* Pa3O4N2Br (R-3m, no. 166), (0001) surface, alternative termination: PBE (remark: may be polar) surface formation energy 0.69 J/m2
* ZnPd2H2 (I4/mmm, no. 139), (105) surface: PBE surface formation energy 0.81 J/m2
* beta-Zn2BaAs2, (001) surface: r2SCAN+rVV10 surface formation energy 0.69 J/m2
* BeOs2 (I4/mcm, no. 140), (001) surface: PBE surface formation energy 3.12 J/m2
* ThCaSi3 (Cmcm, no. 63), (010) surface: r2SCAN+rVV10 surface formation energy 0.71 J/m2
* CaAuPb (P-6m2), (0001) surface: r2SCAN surface formation energy 0.83 J/m2
* Sc6F11 (R-3m, no. 166), (01-12) surface: r2SCAN+rVV10 surface formation energy 0.26 J/m2
* BaSrSb (I4/mmm), (110) surface: r2SCAN+rVV10 surface formation energy 0.52 J/m2
* BeNi (Pm-3m, no. 221), (210) surface, without spin polarization: PBE surface formation energy 2.51 J/m2
* CdSb2O6 (P-31m), (0001) surface, another cut: r2SCAN+rVV10 (remark: may be polar) surface formation energy 1.91 J/m2
* PdY (Pm-3m, no. 221), (211) surface: PBE surface formation energy 1.10 J/m2
* LuNdO2Se (Pnnm, no. 58), (010) surface: r2SCAN surface formation energy 0.80 J/m2